Computed values

[r²SCAN] La3Mn2N5 (Immm): density ρ = 6.78 g/cm^3, cohesive energy (E_coh) = 5.41 eV atom⁻¹, total density of states (TDOS) at EF = 0.18 per eV per atom
[r2SCAN+rVV10] icosahedral boron arsenide (B6As): density ρ = 3.61 g/cm^3, cohesive energy (E_coh) = 6.05 eV atom⁻¹; vs experiment: density 3.59 g/cm³ (boron carbide type, rhombohedral, 300 K, pycnometric)